Calculated properties

- Mg-doped tetragonal (P42/nmc) Hf0.5Zr0.5O2 with Mg on 3.12% of cation sites and compensating vacancies on 1.56% of O sites, no applied stress, one SQS realization with cell contents Zr16Hf15MgO63: DFT (r2SCAN) (remark: the same calculation in r2SCAN+rVV10 missed its lab check; the cell is held, and may deform if free; functionals disagree widely) mean static dielectric constant at fixed strain 76.8, smallest principal value of εr^S (static) 19.0, intermediate principal value of the clamped static dielectric tensor 99.9, maximum principal static dielectric constant, strain-clamped 111.5
- 3C-SiC (F-43m) with Sb on 3.7% of the C sites (1.8×10²¹ cm⁻³), periodic array of neutral dopants, at the undoped r2SCAN lattice, no spin-orbit coupling: LAK on r²SCAN geometries (remark: not checked against measurements) Fermi energy above the conduction band edge for jellium doping of the pure host to the same electron density 0.699 eV
- F-covered W(110) at a coverage of 10.6 F atoms/nm², starting from the clean surface, reaction F(g) → F(surface), 0.85 nm² supercell: RPBE//r²SCAN+rVV10 (remark: r2SCAN+rVV10 missed its lab check) integral reaction energy at this coverage, averaged from zero coverage -4.51 eV
- GaN(0001), with OH on three in four of the top Ga atoms and H2O on the rest, reaction O-H* + Hf(NMe2)4 → O-Hf(NMe2)3* + HNMe2 (first ligand exchange), 1.05 nm² supercell: RPBE//r²SCAN+rVV10 (remark: r2SCAN+rVV10 missed its lab check on barriers; a barrierless path may exist; a lower path may exist; the polar slab has an unscreened field) Ea from the adsorbed state 0.57 eV, transition-state energy relative to the separated reactants 1.96 eV
- addition MoO2Br2(g) + SiH4(g) → Mo(SiH3O)(OH)Br2(g): PW6B95-D3(BJ)//ωB97X-D3(BJ) (remark: not checked against measurements) ΔH‡ (298 K, singlet path, vs. separated reactants) 160.6 kJ/mol
- La3HfBi5 (space group #193), crystal structure from r2SCAN: hybrid DFT (HSE06) (remark: without dispersion, so weakly bound layers or chains may lie too far apart) resistivity–mean free path product for transport along a, constant-λ approximation 80.3 ×10⁻¹⁶ Ω m², (ρ₀λ)_c, constant mean free path 21.1 ×10⁻¹⁶ Ω m², resistivity times electron mean free path (same λ for all states, from the directional mean of the conductivity) 41.5 ×10⁻¹⁶ Ω m²
- extra La atom in hydrogenated amorphous silicon carbide (SiC:H) with 42% H, average of the lowest-energy sites of the cells: PBEsol on r²SCAN geometries (remark: not checked against measurements; the glass is a bond-switching model) transition level (+/3+) above Ev 0.17 eV
- a-In-Zn-O (cation ratio In:Zn = 1:2), In atom (neighbours O at 2.07, 2.08, 2.14, 2.15 and 2.17 Å; nearest metal Zn at 2.94 Å; 4.42 Å from the defect) at an O vacancy (charge +1; the missing O was bonded to 1 In and 3 Zn; nearest metals Zn at 1.9 Å, Zn at 2.5 Å, In at 2.5 Å, Zn at 2.7 Å and Zn at 3.0 Å): DFT (r2SCAN) (remark: not checked against measurements; a learned potential made the glass; this method's Ga and In couplings were 30 to 70% too small in two measured radicals; the isotropic part lacks core polarization; this form is never the stable one in HSE06) isotropic hyperfine parameter a for In-115 -13.4 MHz, weakest principal hyperfine coupling to the indium-115 nucleus -11.6 MHz, principal hyperfine parameter Aii of ¹¹⁵In (second largest in magnitude) -14.1 MHz, largest-magnitude eigenvalue of the In-115 hyperfine matrix -14.6 MHz